DFT results

Calculations on Zn on Ga2AsP(001) with r2SCAN with HSE06 band edges (remark: this method failed a lab check: a barrier's change between two contacts on one III–V crystal; this method failed a lab check: a barrier's change between two nitrides or other such compounds on Si or Ge) yield a ΦBn of 1.32 eV and a ΦBp of 0.491 eV. Calculations on monolayer WSi2N4 on TiSe2 with r2SCAN+rVV10 yield an ideal work of separation (unrelaxed) of 0.299 J/m², an interfacial spacing of 3.38 Å, a contact work function of 5.45 eV and a shift of the vacuum level caused by the 2D overlayer of -0.301 eV. Calculations on the 2D heterostructure Bi2Te2Se/PtSSe with r2SCAN+rVV10 with HSE06 band edges (remark: this method failed a lab check: barrier for holes) yield a ΔEv (PtSSe relative to Bi2Te2Se) of -0.307 eV. With r2SCAN+rVV10, we obtain for Fd-3m LaNi2(110) on R-3m LiPb(11-20) a work of interfacial separation of 1.78 J/m², a shortest nearest-neighbor distance across the interface of 2.57 Å and a ΔΦ (LaNi2 relative to LiPb) of -1.15 eV. Calculations on Fm-3m Ir(110) on Pm-3m VIr3(110), fit 2 with r2SCAN+rVV10 yield a work of interfacial separation of 7.48 J/m², a shortest nearest-neighbor distance across the interface of 2.67 Å and a ΔΦ (Ir relative to VIr3) of 0.814 eV. Calculations on La2O3 (0001) (P-3m1) on a GaAs (111)B (F-43m) substrate with r2SCAN+rVV10 yield a work of interfacial separation of 0.995 J/m², a shortest nearest-neighbor distance across the interface of 1.81 Å and an interface dipole of -1.01 eV. With r2SCAN+rVV10, we obtain for I-42m Ag2ZnSnS4(110) on I-42d CuAlTe2(001) a work of interfacial separation of 0.652 J/m², a shortest nearest-neighbor distance across the interface of 2.20 Å and an interface dipole of 0.330 eV. Calculations on CuZn(110) on Sc2O3(110) (bixbyite structure) with r2SCAN+rVV10 with HSE06 band edges yield a ΦBn of 2.13 eV. With r2SCAN+rVV10, we obtain for the YF3 (010)–Rh (111) interface an interfacial separation of 2.63 Å. With r2SCAN+rVV10, we obtain for Ta (110) (Im-3m) on a CaMg2As2 (10-11) (P-3m1) substrate (remark: this method failed a lab check: work of separation) a work of interfacial separation of 1.50 J/m². Calculations on Ge (100) (Fd-3m) on a PbSe (100) (Fm-3m) substrate with r2SCAN+rVV10 yield a work of interfacial separation of 0.776 J/m², a shortest nearest-neighbor distance across the interface of 2.44 Å and an interface dipole of 0.158 eV. With r2SCAN+rVV10 with HSE06 band edges, we obtain for CrSb (10-10) (P6_3/mmc) on GaP (100) (F-43m) (remark: this method failed a lab check: a barrier's change between two metals on one substrate) a ΦBn of 1.37 eV and a ΦBp of 0.841 eV. With r2SCAN+rVV10, we obtain for FePt (001) (P4/mmm) on an As2Te3 (201) (C2/m) substrate (remark: this method failed a lab check: work of separation) a work of interfacial separation of 2.53 J/m². With r2SCAN+rVV10, we obtain for Al (110) (Fm-3m) on a LaOS (110) (Cmce) substrate, fit 2 a shortest nearest-neighbor distance across the interface of 2.16 Å and an interface dipole of 0.394 eV. Calculations on NiTiO3 (0001) (R-3) on an InAs (111)A (F-43m) substrate with r2SCAN+rVV10 yield a work of interfacial separation of 1.14 J/m², a shortest nearest-neighbor distance across the interface of 2.26 Å and an interface dipole of -0.647 eV. With r2SCAN+rVV10, we obtain for Cu2SnTe3 (010) (Imm2) on a TiC (100) (Fm-3m) substrate, fit 2 a work of interfacial separation of 0.799 J/m², a shortest nearest-neighbor distance across the interface of 1.95 Å and a ΔΦ (Cu2SnTe3 relative to TiC) of -0.126 eV. Calculations on Sb on CdS (000-1) with DFT-r2SCAN yield a specific interfacial energy of 0.470 J/m². With r2SCAN+rVV10, we obtain for Fm-3m PaAs(100) on F-43m BeTe(100) (remark: this method failed a lab check: work of separation) a work of interfacial separation of 1.57 J/m². With r2SCAN+rVV10, we obtain for V2AlC (10-10) (P6_3/mmc) on a CrSb (10-10) (P6_3/mmc) substrate a work of interfacial separation of 1.51 J/m², a shortest nearest-neighbor distance across the interface of 2.73 Å and a ΔΦ (V2AlC relative to CrSb) of -0.613 eV. With r2SCAN+rVV10, we obtain for Cu (100) (Fm-3m) on a NdN (100) (Fm-3m) substrate a shortest nearest-neighbor distance across the interface of 2.06 Å and an interface dipole of 1.80 eV. With r2SCAN+rVV10, we obtain for C2/m Sr2Ru3O10(110) on Fm-3m TiC(100) a work of interfacial separation of 2.37 J/m², a shortest nearest-neighbor distance across the interface of 1.36 Å and a ΔΦ (Sr2Ru3O10 relative to TiC) of 0.666 eV. With r2SCAN+rVV10 with HSE06 band edges, we obtain for the 2D heterostructure ZrNBr/Sb2Te2Se a ΔEc (ZrNBr relative to Sb2Te2Se) of 0.00879 eV. With r2SCAN+rVV10, we obtain for PtIn2 (110) (Fm-3m) on an AgGaSe2 (101) (I-42d) substrate (remark: this method failed a lab check: work of separation) a work of interfacial separation of 0.986 J/m². Calculations on RbNdS2 (10-11) (R-3m) on a La2O2Te (102) (I4/mmm) substrate, fit 2 with r2SCAN+rVV10 yield a work of interfacial separation of 0.574 J/m², a shortest nearest-neighbor distance across the interface of 2.67 Å and an interface dipole of -0.121 eV.